Calculated properties

DD-PBE0 on HSE06 geometries predicts that Zn on B's site in zinc-blende BN (charge +1, spin 1, about C3v symmetry) (remark: such values missed their lab check; not corrected for spin contamination) has an axial ZFS DSS from the spin-spin interaction alone of 2449 MHz and a magnitude of the spin-spin contribution to the fine-structure parameter E of 0.00 MHz.
DD-PBE0 on HSE06 geometries predicts that an aluminum–beryllium defect pair (Al_C–Be_C) in cubic C (No. 227) (charge q = +1, electron spin 1, symmetry ≈ C_3v) (remark: such values missed their lab check; not corrected for spin contamination) has an axial ZFS DSS from the spin-spin interaction alone of 1473 MHz and a magnitude of the spin-spin contribution to the fine-structure parameter E of 0.00 MHz.
r2SCAN on HSE06 geometries predicts that Mg on Si's site next to P on C's site in 4H-SiC (P63mc) (4H polytype, charge +1, spin 1, on the quasi-cubic site of C and the quasi-cubic site of Si, about Cs symmetry) (remark: such values missed their lab check; not corrected for spin contamination; D's sign means little) has an axial ZFS DSS from the spin-spin interaction alone of -2057 MHz and a magnitude of the spin-spin contribution to the fine-structure parameter E of 619 MHz.